Relaxed structures from a DFT study of Cl on C's site at the Si core of the Frank partial of vacancy type in SiC (P63mc)

They can include metastable forms and reference structures, such as a clean host or a free molecule. Learned potentials proposed many of the starting structures, and made any amorphous part.

The defect in the dipole's cell (C359ClSi360, charge +1), relaxed in r2SCAN:
720
Lattice="15.9459 -19.0004 0.0069 16.0182 19.0004 0.1043 0 0 12.3107" pbc="T T T"
Si 19.472 -8.434 0.047
C 14.196 -6.485 0.048
C 21.252 -8.998 0.051
Si 24.79 -8.064 0.065
C 19.48 -6.547 0.067
Si 15.982 -5.927 0.063
Si 21.232 -5.867 0.07
C 16.03 -4.058 0.095
C 21.25 -4.002 0.086
C 10.71 -3.705 0.064
Si 17.793 -3.436 0.098
Si 12.55 -3.334 0.097
C 17.871 -1.565 0.128
Si 16.131 -0.935 0.143
Si 21.34 -0.903 0.122
C 8.989 2.863 0.117
C 19.482 3.423 0.131
Si 10.735 3.741 0.149
Si 21.239 3.99 0.119
Si 16.029 4.052 0.137
C 10.688 5.6 0.112
Si 7.121 5.744 0.066
C 16.009 5.926 0.113
C 21.272 5.854 0.096
Si 12.458 6.365 0.113
Si 17.77 6.566 0.105
C 7.127 7.65 0.065
C 12.468 8.244 0.094
C 17.77 8.46 0.086
Si 10.659 8.665 0.086
Si 15.995 9.064 0.088
C 10.66 10.548 0.068
C 12.691 -1.51 0.175
Si 10.982 -0.87 0.228
C 16.116 0.929 0.168
C 21.229 0.919 0.213
Si 14.384 1.548 0.191
Si 19.511 1.55 0.171
C 14.29 3.407 0.151
C 11.042 0.918 0.285
Si 9.225 1.023 0.393
Si 6.368 0.232 1.225
C 7.999 -3.315 1.408
Si 4.467 -2.305 1.424
C 4.503 -0.356 1.353
C 16.799 -16.744 1.482
C 18.624 -14.196 1.524
C 13.235 -14.031 1.51
Si 15.035 -13.475 1.523
C 15.043 -11.565 1.546
C 9.729 -11.087 1.523
Si 13.286 -10.812 1.54
C 7.945 -8.381 1.504
Si 11.514 -8.14 1.54
C 6.165 -5.672 1.479
Si 7.972 -5.221 1.464
C 2.633 -2.903 1.454
Si 0.857 0.335 1.456
C 25.224 0.483 1.467
C 6.354 2.285 1.481
Si 2.686 2.888 1.478
Si 20.414 -13.515 1.55
C 20.403 -11.588 1.575
Si 18.61 -10.992 1.564
C 18.598 -9.095 1.58
C 13.266 -8.924 1.555
C 23.922 -8.757 1.604
Si 16.83 -8.453 1.576
Si 22.115 -8.31 1.596
C 16.844 -6.566 1.599
C 22.115 -6.441 1.608
C 11.52 -6.26 1.556
Si 18.609 -5.935 1.608
Si 13.34 -5.828 1.589
Si 23.857 -5.719 1.607
C 18.645 -4.064 1.632
C 13.398 -3.981 1.631
C 23.84 -3.897 1.603
Si 15.183 -3.416 1.64
Si 20.393 -3.402 1.631
Si 9.819 -3.009 1.606
Si 25.481 -2.984 1.609
C 29.133 -2.997 1.611
Si 24.207 -1.09 1.573
C 30.938 -0.308 1.583
C 27.356 2.576 1.601
Si 29.193 3.05 1.611
Si 8.043 3.306 1.631
Si 23.863 3.807 1.591
C 8.03 5.215 1.617
C 23.928 5.655 1.601
C 18.638 5.931 1.646
Si 25.744 6.02 1.614
Si 9.778 6.09 1.644
Si 15.126 6.527 1.65
Si 20.413 6.508 1.634
C 9.796 7.973 1.628
Si 7.981 8.366 1.607
C 15.125 8.415 1.631
C 20.417 8.392 1.619
Si 23.99 8.731 1.613
Si 13.331 8.922 1.631
Si 18.656 9.072 1.622
C 13.321 10.825 1.614
C 18.643 10.974 1.607
Si 11.509 11.266 1.611
Si 22.203 11.418 1.603
Si 16.862 11.621 1.608
C 11.494 13.182 1.601
C 16.843 13.549 1.592
Si 13.233 13.994 1.615
Si 18.645 14.169 1.582
Si 15.001 16.731 1.57
C 15.276 -1.554 1.682
C 20.487 -1.545 1.659
Si 13.55 -0.915 1.712
Si 18.726 -0.934 1.67
C 13.564 0.925 1.742
C 18.675 0.928 1.708
Si 16.946 1.56 1.705
C 11.678 3.319 1.699
C 16.889 3.438 1.678
C 22.082 3.364 1.658
Si 13.409 3.984 1.687
Si 18.636 4.054 1.668
C 13.371 5.836 1.656
C 9.95 -1.178 1.796
Si 11.828 1.504 1.799
Si 22.149 1.508 1.765
Si 26.988 0.739 1.866
C 8.766 -0.069 2.043
C 7.285 -0.56 2.614
Si 7.185 -2.51 2.903
Si 3.589 0.309 2.929
C 14.047 -16.683 3.023
Si 15.886 -16.086 3.03
Si 8.847 -7.843 3.042
C 8.833 -5.945 3.02
Si 5.316 -4.947 3.011
C 5.348 -3.002 2.973
C 1.74 -0.325 2.978
Si 24.421 1.289 3.004
C 3.595 2.239 3.007
Si 5.414 2.91 3.03
C 15.917 -14.168 3.054
Si 17.719 -13.55 3.067
Si 12.381 -13.28 3.058
C 17.718 -11.634 3.095
C 12.386 -11.373 3.075
Si 15.944 -10.963 3.09
Si 21.265 -10.886 3.123
Si 10.635 -10.558 3.065
C 15.936 -9.071 3.108
C 21.251 -8.999 3.13
C 10.601 -8.669 3.073
Si 14.179 -8.36 3.101
Si 19.472 -8.434 3.125
Si 24.795 -8.051 3.144
C 14.196 -6.485 3.125
C 19.48 -6.547 3.145
C 24.798 -6.177 3.142
Si 15.982 -5.927 3.141
Si 21.232 -5.866 3.149
Si 10.662 -5.567 3.094
Si 26.514 -5.285 3.146
C 10.71 -3.705 3.142
Si 22.985 -3.317 3.145
C 26.489 -3.347 3.136
Si 28.143 -2.357 3.129
C 23.155 -1.423 3.13
C 28.077 -0.249 3.091
Si 29.972 0.377 3.113
C 24.693 3.116 3.117
C 5.386 4.871 3.082
Si 7.12 5.744 3.144
Si 23.068 6.336 3.147
C 7.126 7.65 3.143
C 10.66 10.55 3.149
C 21.304 10.85 3.144
Si 19.54 11.584 3.143
C 14.159 13.466 3.149
C 19.529 13.507 3.125
Si 15.938 14.175 3.131
C 15.907 16.114 3.112
Si 17.741 16.747 3.098
C 16.031 -4.059 3.173
C 21.251 -4.001 3.164
Si 17.794 -3.436 3.176
Si 12.55 -3.334 3.175
C 17.871 -1.565 3.207
Si 16.131 -0.935 3.221
Si 21.349 -0.905 3.199
C 16.116 0.929 3.247
Si 19.522 1.549 3.248
C 8.989 2.863 3.195
C 14.29 3.407 3.229
C 19.484 3.422 3.208
Si 26.517 3.379 3.161
Si 10.735 3.741 3.227
Si 21.241 3.988 3.197
Si 16.029 4.052 3.215
C 26.599 5.278 3.156
C 10.688 5.6 3.191
C 16.009 5.927 3.192
C 21.272 5.853 3.174
Si 12.458 6.365 3.192
Si 17.77 6.567 3.183
C 12.467 8.245 3.173
C 23.075 8.211 3.151
C 17.769 8.46 3.164
Si 10.658 8.668 3.166
Si 21.319 8.958 3.155
Si 15.994 9.066 3.166
C 15.979 10.971 3.15
Si 14.181 11.522 3.155
C 12.691 -1.51 3.253
Si 10.982 -0.87 3.305
C 21.249 0.92 3.288
Si 14.385 1.548 3.27
C 11.042 0.918 3.363
Si 9.225 1.023 3.471
Si 6.365 0.232 4.304
C 4.501 -0.357 4.432
Si 7.972 -5.221 4.542
C 7.999 -3.315 4.485
C 2.63 -2.902 4.532
Si 4.464 -2.305 4.502
Si 0.799 0.329 4.522
C 25.284 0.464 4.538
C 16.788 -16.75 4.557
C 18.62 -14.199 4.601
C 13.235 -14.027 4.589
Si 15.034 -13.479 4.599
Si 20.41 -13.517 4.627
C 15.043 -11.565 4.623
C 9.728 -11.082 4.602
Si 18.609 -10.994 4.641
Si 13.287 -10.812 4.618
C 13.266 -8.924 4.633
C 7.944 -8.379 4.581
Si 11.514 -8.139 4.618
C 11.52 -6.259 4.633
C 6.165 -5.671 4.557
C 30.899 -0.302 4.638
C 6.353 2.284 4.559
Si 2.673 2.882 4.554
Si 14.973 16.756 4.649
C 20.401 -11.589 4.652
C 18.598 -9.096 4.658
C 23.923 -8.752 4.681
Si 16.83 -8.453 4.654
Si 22.116 -8.308 4.673
C 16.844 -6.566 4.677
C 22.117 -6.44 4.685
Si 18.609 -5.935 4.686
Si 13.34 -5.828 4.666
Si 23.862 -5.715 4.682
C 18.646 -4.064 4.709
C 13.398 -3.981 4.709
C 23.844 -3.895 4.681
Si 15.183 -3.416 4.717
Si 20.394 -3.402 4.709
Si 9.819 -3.009 4.684
Si 25.486 -2.97 4.682
C 29.109 -2.935 4.66
C 20.49 -1.544 4.736
Si 24.22 -1.086 4.652
Si 18.729 -0.935 4.747
Si 27.178 0.551 4.651
C 27.366 2.542 4.665
Si 29.185 3.044 4.676
Si 8.042 3.306 4.709
C 22.084 3.364 4.737
Si 23.863 3.812 4.669
Si 18.636 4.053 4.745
C 8.03 5.215 4.695
C 23.928 5.659 4.68
C 13.371 5.836 4.734
C 18.638 5.931 4.723
Si 25.744 6.026 4.695
Si 9.777 6.09 4.722
Si 15.125 6.529 4.728
Si 20.412 6.508 4.711
C 9.795 7.974 4.706
Si 7.981 8.369 4.684
C 15.123 8.417 4.709
C 20.416 8.393 4.697
Si 23.99 8.733 4.691
Si 13.328 8.927 4.709
Si 18.655 9.074 4.7
C 13.318 10.83 4.691
C 18.642 10.975 4.685
Si 11.509 11.286 4.685
Si 22.203 11.418 4.681
Si 16.861 11.625 4.686
C 11.495 13.206 4.675
C 16.844 13.553 4.67
Si 13.214 14.074 4.674
Si 18.643 14.171 4.661
C 15.276 -1.554 4.76
Si 13.55 -0.916 4.79
C 13.564 0.925 4.82
C 18.682 0.927 4.784
Si 22.168 1.507 4.847
Si 16.95 1.56 4.782
C 11.678 3.319 4.777
C 16.89 3.437 4.756
Si 13.41 3.985 4.764
C 9.95 -1.179 4.874
Si 11.828 1.504 4.876
C 8.765 -0.07 5.12
C 7.286 -0.56 5.691
C 5.347 -3.002 6.05
Si 7.185 -2.51 5.98
C 1.721 -0.324 6.045
Si 3.575 0.307 6.002
Si 24.462 1.276 6.026
C 14.044 -16.686 6.098
Si 15.878 -16.091 6.102
C 15.915 -14.169 6.132
Si 17.716 -13.552 6.144
Si 12.378 -13.283 6.132
Si 10.635 -10.554 6.142
Si 8.847 -7.842 6.12
C 8.833 -5.944 6.098
Si 5.316 -4.947 6.088
C 3.59 2.238 6.082
Si 5.41 2.908 6.106
C 17.718 -11.635 6.173
C 12.384 -11.373 6.152
Si 15.944 -10.963 6.167
Si 21.264 -10.886 6.2
C 15.936 -9.071 6.186
C 21.252 -8.998 6.207
C 10.601 -8.667 6.151
Si 14.179 -8.36 6.179
Si 19.472 -8.434 6.202
Si 24.796 -8.047 6.22
C 14.196 -6.485 6.203
C 19.48 -6.548 6.222
C 24.8 -6.174 6.219
Si 15.982 -5.927 6.219
Si 21.233 -5.866 6.226
Si 10.662 -5.567 6.172
Si 26.516 -5.273 6.219
C 21.252 -4.002 6.241
C 10.71 -3.705 6.219
Si 22.986 -3.317 6.22
C 26.492 -3.339 6.215
Si 28.153 -2.337 6.199
C 23.152 -1.426 6.206
C 28.078 -0.266 6.166
Si 29.968 0.364 6.181
C 24.694 3.108 6.187
Si 26.528 3.35 6.203
C 5.384 4.87 6.159
C 26.598 5.267 6.226
Si 7.119 5.744 6.221
Si 23.066 6.339 6.223
C 7.126 7.651 6.22
C 12.466 8.245 6.25
C 23.073 8.214 6.228
C 17.767 8.462 6.242
Si 10.658 8.672 6.241
Si 21.319 8.959 6.232
Si 15.992 9.07 6.243
C 10.662 10.556 6.223
C 21.304 10.85 6.222
C 15.974 10.978 6.226
Si 14.175 11.54 6.224
Si 19.54 11.585 6.22
C 14.147 13.489 6.21
C 19.53 13.507 6.202
Si 15.93 14.184 6.204
C 15.901 16.118 6.188
Si 17.731 16.75 6.173
C 16.031 -4.059 6.251
Si 17.794 -3.436 6.253
Si 12.55 -3.334 6.252
C 17.872 -1.565 6.284
C 12.691 -1.51 6.331
Si 16.132 -0.935 6.298
Si 21.352 -0.906 6.277
C 16.118 0.929 6.323
Si 14.386 1.548 6.347
Si 19.527 1.549 6.325
C 8.99 2.862 6.272
C 14.291 3.407 6.307
C 19.484 3.422 6.285
Si 10.735 3.741 6.304
Si 21.239 3.99 6.273
Si 16.03 4.053 6.293
C 10.688 5.6 6.268
C 16.009 5.927 6.269
C 21.271 5.854 6.25
Si 12.457 6.366 6.269
Si 17.769 6.568 6.26
Si 10.981 -0.87 6.383
C 11.042 0.918 6.441
C 21.258 0.92 6.366
Si 9.225 1.023 6.549
Si 6.365 0.231 7.378
C 4.499 -0.357 7.504
C 16.787 -16.751 7.634
C 6.165 -5.671 7.634
Si 7.972 -5.221 7.619
C 7.999 -3.315 7.563
C 2.629 -2.902 7.606
Si 4.463 -2.306 7.578
Si 0.797 0.329 7.592
C 25.268 0.472 7.598
C 6.353 2.284 7.635
Si 2.672 2.882 7.629
C 18.62 -14.199 7.679
C 13.234 -14.027 7.666
Si 15.033 -13.479 7.674
Si 20.41 -13.517 7.704
C 15.043 -11.565 7.701
C 20.401 -11.589 7.73
C 9.728 -11.082 7.677
Si 18.609 -10.994 7.718
Si 13.287 -10.812 7.695
C 18.598 -9.096 7.735
C 13.266 -8.924 7.711
Si 16.83 -8.453 7.731
C 7.944 -8.379 7.659
Si 22.117 -8.308 7.75
Si 11.514 -8.139 7.696
C 11.52 -6.259 7.712
Si 13.34 -5.828 7.744
C 29.109 -2.935 7.744
Si 24.219 -1.087 7.721
C 30.896 -0.304 7.722
Si 27.171 0.559 7.652
C 27.365 2.546 7.728
Si 29.184 3.044 7.737
Si 23.862 3.814 7.735
C 16.843 13.553 7.744
Si 13.214 14.074 7.742
Si 18.643 14.17 7.736
Si 14.972 16.756 7.726
C 23.923 -8.752 7.757
C 16.844 -6.566 7.755
C 22.117 -6.44 7.762
Si 18.609 -5.935 7.763
Si 23.862 -5.715 7.757
C 18.646 -4.064 7.787
C 13.398 -3.981 7.787
C 23.844 -3.895 7.758
Si 15.183 -3.416 7.795
Si 20.394 -3.402 7.785
Si 9.819 -3.009 7.762
Si 25.486 -2.971 7.752
C 15.276 -1.554 7.836
C 20.489 -1.544 7.813
Si 18.729 -0.935 7.824
Si 8.042 3.306 7.785
C 16.89 3.437 7.833
C 22.081 3.368 7.813
Si 13.41 3.985 7.841
Si 18.637 4.053 7.822
C 8.03 5.215 7.772
C 23.927 5.661 7.752
C 13.371 5.836 7.811
C 18.638 5.931 7.8
Si 25.743 6.027 7.761
Si 9.777 6.09 7.798
Si 15.125 6.529 7.804
Si 20.412 6.508 7.788
C 9.795 7.974 7.781
Si 7.981 8.369 7.76
C 15.123 8.417 7.785
C 20.416 8.393 7.774
Si 23.99 8.733 7.768
Si 13.328 8.927 7.783
Si 18.655 9.074 7.777
C 13.317 10.83 7.763
C 18.642 10.976 7.762
Si 11.509 11.286 7.759
Si 22.203 11.418 7.759
Si 16.861 11.626 7.76
C 11.495 13.206 7.75
Si 13.55 -0.916 7.867
C 13.564 0.925 7.896
C 18.684 0.928 7.86
Si 22.155 1.513 7.932
Si 16.951 1.56 7.858
C 11.678 3.319 7.854
C 9.95 -1.179 7.952
Si 11.828 1.504 7.953
C 8.765 -0.069 8.198
C 7.285 -0.56 8.767
C 5.347 -3.002 9.127
Si 7.185 -2.51 9.057
C 1.737 -0.325 9.113
Si 3.587 0.308 9.075
Si 24.412 1.299 9.056
C 14.045 -16.682 9.173
Si 15.884 -16.086 9.174
C 15.916 -14.168 9.209
Si 17.718 -13.55 9.221
Si 12.381 -13.28 9.205
C 12.386 -11.373 9.23
Si 15.944 -10.963 9.244
Si 10.635 -10.557 9.22
C 10.601 -8.669 9.229
Si 8.847 -7.843 9.198
C 8.833 -5.945 9.176
Si 10.662 -5.567 9.25
Si 5.316 -4.947 9.166
C 28.067 -0.247 9.233
Si 29.965 0.378 9.245
C 3.594 2.239 9.158
Si 5.414 2.909 9.183
Si 26.515 3.384 9.245
C 5.386 4.87 9.236
Si 17.739 16.747 9.247
C 17.718 -11.635 9.25
Si 21.265 -10.886 9.276
C 15.936 -9.071 9.264
C 21.251 -8.999 9.283
Si 14.179 -8.36 9.257
Si 19.472 -8.434 9.279
Si 24.795 -8.051 9.297
C 14.196 -6.485 9.281
C 19.48 -6.547 9.299
C 24.798 -6.177 9.297
Si 15.982 -5.927 9.296
Si 21.232 -5.867 9.302
Si 26.514 -5.285 9.292
C 16.031 -4.059 9.328
C 21.251 -4.002 9.319
C 10.71 -3.705 9.297
Si 17.793 -3.436 9.33
Si 12.55 -3.334 9.33
Si 22.984 -3.319 9.294
C 26.488 -3.347 9.294
Si 28.141 -2.356 9.27
C 23.152 -1.427 9.282
C 8.989 2.863 9.35
C 24.691 3.12 9.257
C 26.598 5.282 9.297
C 10.688 5.6 9.345
Si 7.12 5.744 9.298
C 16.009 5.927 9.346
C 21.272 5.855 9.329
Si 23.068 6.337 9.3
Si 12.458 6.365 9.346
Si 17.77 6.567 9.337
C 7.126 7.65 9.296
C 12.467 8.245 9.326
C 23.075 8.211 9.306
C 17.769 8.46 9.319
Si 10.658 8.667 9.317
Si 21.319 8.958 9.31
Si 15.994 9.066 9.32
C 10.66 10.55 9.297
C 21.304 10.85 9.299
C 15.978 10.972 9.303
Si 14.181 11.523 9.294
Si 19.54 11.584 9.297
C 14.158 13.467 9.272
C 19.529 13.507 9.279
Si 15.937 14.175 9.279
C 15.905 16.114 9.265
C 17.871 -1.565 9.36
C 12.691 -1.51 9.408
Si 16.131 -0.935 9.375
Si 21.349 -0.906 9.356
C 16.117 0.929 9.399
C 21.252 0.921 9.449
Si 14.385 1.548 9.424
Si 19.523 1.55 9.405
C 14.291 3.407 9.384
C 19.484 3.423 9.363
Si 10.735 3.741 9.381
Si 21.239 3.99 9.352
Si 16.029 4.052 9.37
Si 10.982 -0.87 9.461
C 11.042 0.918 9.518
Si 9.225 1.023 9.626
Si 26.969 0.754 10.417
Si 6.368 0.232 10.456
C 7.999 -3.315 10.64
C 4.502 -0.356 10.582
C 16.799 -16.744 10.709
C 13.233 -14.032 10.744
Si 15.034 -13.476 10.749
C 7.945 -8.38 10.737
C 6.165 -5.672 10.712
Si 7.972 -5.221 10.697
C 2.632 -2.903 10.684
Si 4.466 -2.306 10.655
Si 0.853 0.336 10.657
C 25.189 0.489 10.665
C 6.354 2.285 10.713
Si 2.686 2.888 10.705
C 18.624 -14.196 10.756
Si 20.414 -13.515 10.782
C 15.042 -11.565 10.778
C 20.403 -11.588 10.807
C 9.729 -11.087 10.756
Si 18.61 -10.992 10.795
Si 13.286 -10.812 10.773
C 18.598 -9.095 10.812
C 13.266 -8.925 10.789
C 23.922 -8.757 10.833
Si 16.83 -8.453 10.809
Si 22.115 -8.31 10.827
Si 11.514 -8.14 10.773
C 16.844 -6.566 10.832
C 22.115 -6.441 10.84
C 11.52 -6.26 10.789
Si 18.609 -5.935 10.841
Si 13.34 -5.828 10.822
Si 23.858 -5.718 10.833
C 23.842 -3.895 10.837
Si 9.819 -3.009 10.839
Si 25.484 -2.982 10.825
C 29.129 -2.991 10.797
Si 24.201 -1.094 10.801
C 30.93 -0.304 10.78
C 27.351 2.575 10.788
Si 29.19 3.049 10.801
Si 23.862 3.807 10.816
C 8.03 5.215 10.85
C 23.928 5.655 10.832
Si 25.744 6.021 10.844
Si 7.98 8.365 10.837
Si 23.99 8.731 10.846
C 13.321 10.825 10.841
C 18.643 10.974 10.84
Si 11.509 11.265 10.833
Si 22.203 11.418 10.836
Si 16.862 11.621 10.838
C 11.493 13.182 10.824
C 16.843 13.549 10.822
Si 13.232 13.994 10.803
Si 18.645 14.168 10.814
Si 14.997 16.733 10.807
C 18.645 -4.064 10.864
C 13.398 -3.981 10.864
Si 15.183 -3.416 10.872
Si 20.393 -3.403 10.863
C 15.277 -1.554 10.914
C 20.486 -1.545 10.89
Si 13.55 -0.915 10.944
Si 18.726 -0.934 10.901
C 18.676 0.928 10.937
Si 16.947 1.56 10.935
Si 8.043 3.306 10.863
C 11.678 3.319 10.932
C 16.889 3.438 10.91
C 22.081 3.366 10.892
Si 13.409 3.984 10.919
Si 18.636 4.054 10.901
C 13.371 5.836 10.889
C 18.638 5.931 10.878
Si 9.778 6.09 10.876
Si 15.126 6.527 10.882
Si 20.413 6.508 10.867
C 9.796 7.973 10.859
C 15.125 8.415 10.863
C 20.417 8.393 10.852
Si 13.331 8.922 10.861
Si 18.656 9.072 10.855
C 9.95 -1.178 11.029
C 13.564 0.925 10.974
Si 11.828 1.504 11.031
Si 22.148 1.511 11.022
C 8.766 -0.069 11.275
C 7.285 -0.56 11.846
Si 7.185 -2.51 12.136
Si 5.316 -4.947 12.244
C 5.348 -3.002 12.205
C 1.741 -0.324 12.199
Si 3.593 0.309 12.156
Si 24.401 1.29 12.196
C 3.596 2.24 12.237
C 14.064 -16.662 12.253
Si 15.924 -16.058 12.257
C 15.923 -14.156 12.287
Si 17.727 -13.543 12.299
Si 12.378 -13.286 12.287
C 17.72 -11.631 12.328
C 12.384 -11.377 12.308
Si 15.944 -10.963 12.322
Si 10.635 -10.558 12.298
C 15.936 -9.071 12.341
C 10.601 -8.67 12.306
Si 14.179 -8.36 12.334
Si 8.847 -7.843 12.276
C 8.833 -5.945 12.253
Si 10.662 -5.567 12.328
Cl 28.047 -0.338 12.316
Si 30.357 0.491 12.342
Si 5.416 2.91 12.262
C 24.689 3.11 12.343
C 5.387 4.871 12.314
C 15.913 16.107 12.343
Si 17.748 16.746 12.328
Si 21.265 -10.886 12.355
C 24.785 -6.194 12.375
Si 26.497 -5.354 12.375
C 26.468 -3.424 12.372
Si 22.981 -3.316 12.375
Si 28.202 -2.835 12.361
C 23.147 -1.419 12.362
Si 26.508 3.356 12.358
C 26.598 5.262 12.382
Si 23.068 6.335 12.379
C 23.075 8.21 12.384
Si 21.32 8.957 12.388
C 21.304 10.849 12.377
C 15.979 10.969 12.382
Si 14.181 11.515 12.379
Si 19.54 11.583 12.376
C 14.155 13.462 12.366
C 19.529 13.506 12.357
Si 15.939 14.166 12.36
